DFT results

Compound; Case; Functional; Remark; Result
F2* on m-HfO2(001) fluorinated with 7.6 bridging F per nm²; coverage 0.95 per nm², intact; RPBE-D3//r²SCAN+rVV10; "not checked against measurements; one of several forms of this termination; the surface is metastable, as it has a lower form; at best metastable, as a reacted form is lower in r2SCAN+rVV10"; binding energy to the surface (negative if bound) -0.04 eV
a-InGaZnO4; "Zn atom (bonded to 4 O; 3.18 Å from the defect) at an O vacancy holding two H (charge 0; as two H on metals; the missing O was bonded to 3 In and 1 Ga; nearest metals Ga at 1.7 Å, In at 2.1 Å, In at 2.3 Å, In at 2.6 Å and Zn at 3.4 Å)"; r²SCAN; "such values missed their lab check; a learned potential made the glass"; "⁶⁷Zn quadrupole coupling constant (C_Q) -15.6 MHz; asymmetry parameter η of the electric field gradient tensor 0.79"